At the PET-OMAD-S (machine-learned potential) level, a (110) slab of As$_2$SiSr [I$\bar{4}$2d, #122] (5.0 Å film) shows a surface formation energy of 0.54 J/m^2.
According to GGA-PBEsol, GaMn$_4$V$_3$ [Pmmm, #47] has a N(E) within ~0.4 eV of E$_F$ of 0.657 states/eV per atom, an electron spin polarization in an energy window around E$_F$ of -41.66 % and a largest single-site spin moment (m$_{max}$) of 0.902 μ_B.
At the HSE12s level, AgMgP [F$\bar{4}$3m, #216] shows a conduction-band effective mass of 0.08 m₀.
At the r²SCAN level, the (001) surface of TaRh2 [I41/amd] (17.9 Å film) shows a surface formation energy of 2.80 J/m^2.
At the r2SCAN+D3(BJ) level, ordered Sb$_2$Te$_{0.5}$Se$_{2.5}$ [Cm, #8] shows a formation energy per atom of -0.26 eV atom⁻¹.
According to BLYP, a (100) slab of AlGa$_2$Hf$_2$ [Fdd2, #43] (7.0 Å film) (remark: doubtful: it includes the strain energy of another functional's geometry) has a surface formation energy of 1.14 J/m^2.
At the r²SCAN level, a neutral Al vacancy (site 3 of 3) in Ag$_3$Al$_4$Ba$_2$In [P$\bar{4}$m2, #115] (30-atom cell) shows a N(E) within ~0.4 eV of E$_F$ of 0.516 states/eV per atom.
At the PET-OMAD-S (machine-learned potential) level, Ga substituting for Ti in NiAs-type TiSe [P63/mmc] (1 in 18) shows a substitution energy E$_{sub}$ of 2.57 eV.
At the GGA-PBEsol level, a (110) slab of AuRbTe$_3$U [Cmcm, #63] (8.3 Å film) shows a surface formation energy of 0.43 J/m^2.
At the GGA-PBEsol level, Zn substituting for Al in Nb3Al2C [P4132] (1 in 8) shows a calculated E$_{gap}$ (HOMO-LUMO) of 0.000 eV.
According to optB88-vdW, a neutral native Y interstitial in Al$_3$GaY$_2$Zn$_4$ [P$\bar{4}$m2, #115] (30-atom cell, from the pure elements) (remark: doubtful: it includes the strain energy of another functional's geometry) has a defect formation enthalpy ΔH$_f$ of 3.91 eV.
At the r2SCAN+rVV10 level, a (010) slab of Al$_5$Co$_2$Rh$_2$Ru [Cm, #8] (6.2 Å film) shows a N(E) within ~0.2 eV of E$_F$ of 0.602 states/eV per atom.
According to PET-OMat-S (machine-learned potential), ordered CoAl$_{0.5}$Ga$_{1.5}$ [Pn$\bar{3}$m, #224] has a polycrystalline transverse sound velocity of 2.353 km s⁻¹ and a θ$_D$^el of 318.5 K.
At the r²SCAN level, Ca substituting for Ba in BaGa3Al4 [P4/mmm] (1 in 4) shows a unit-cell parameter a of 4.544 Å, a cell length c of 7.990 Å, a mean dopant-site bond length (CN = 16) of 3.433 Å and a volume change per atom of -1.842 %.
According to HSE06+D3(BJ), neutral interstitial Li in HfNbPtS$_6$ [P3m1, #156] (36-atom cell, from the pure elements) (remark: doubtful: it includes the strain energy of another functional's geometry) has a defect formation enthalpy ΔH$_f$ of -2.24 eV.
At the TM level, Hg substituting for Cd in NaCdAs [F-43m] (6.25% Hg) shows a calculated E$_{gap}$ (HOMO-LUMO) of 0.000 eV.
At the DFT-LDA level, La at the Mo position (12-fold site) in B$_2$Mo$_3$ [P4/mbm, #127] (1 in 18) (remark: doubtful: it includes the strain energy of another functional's geometry) shows a substitution energy E$_{sub}$ of 5.30 eV.
At the r2SCAN+rVV10 level, Ir substituting for Ni in L12 MnNi3 [Pm-3m] (1 in 24) shows a substitution energy E$_{sub}$ of 0.18 eV.
At the MACE-MPA-0 (machine-learned potential) level, Bi$_3$La$_4$Te [I4/mmm, #139] shows a C44 of 17.98 GPa and a Hill-averaged Poisson ratio of 0.261.
According to HSE, Br at the Te position (site 1 of 4) in Cd$_7$Se$_3$Te$_4$ [R3m, #160] (1 in 12) has a calculated maximum bandgap in the neighbourhood of the Fermi energy of 0.640 eV and a calculated E$_{gap}$ (HOMO-LUMO) of 0.000 eV.
At the HSE level, P substituting for N in Mo3Zn2N [P4132] (1 in 4) shows a calculated E$_{gap}$ (HOMO-LUMO) of 0.000 eV.
At the r²SCAN level, Cr substituting for Zn in Cu2ZnSnS4 [I-42m] (1 in 5) shows a M$_{tot}$ per cell of 4 μ_B and a largest single-site spin moment (m$_{max}$) of 3.439 μ_B.
At the r²SCAN level, CGe$_6$Si$_5$ [Pm, #6] shows a unit-cell parameter a of 6.611 Å, a unit-cell parameter b of 3.820 Å and a cell length c of 9.340 Å.
According to r2SCAN+SOC, a (11$\bar{2}$0) slab of Cu$_6$TaTi$_2$ [P6/mmm, #191] (10.9 Å film) (remark: doubtful: it includes the strain energy of another functional's geometry) has a surface formation energy of 2.45 J/m^2.